Simulation summary

ordered Rb₀.₅K₀.₅Ba₀.₅Sr₀.₅Cl₃ [R3, No. 146] was studied in DFT-PBEsol, where its shear modulus (VRH average) equals 6.50 GPa, its aggregate Young's modulus Y (VRH) equals 17.58 GPa, its elastic stiffness coefficient c11 equals 32.09 GPa, its elastic stiffness coefficient c12 equals 19.56 GPa and its elastic stiffness coefficient c13 equals 15.55 GPa. Mo₃Ti₃Sb₂ [R32, No. 155] was studied in PET-OMat-S (machine-learned potential), where its shear modulus (VRH average) equals 80.96 GPa, its aggregate Young's modulus Y (VRH) equals 208.8 GPa, its elastic stiffness coefficient c11 equals 274.2 GPa, its elastic stiffness coefficient c12 equals 114.3 GPa, its elastic stiffness coefficient c13 equals 112.2 GPa and its elastic stiffness coefficient c33 equals 264.2 GPa.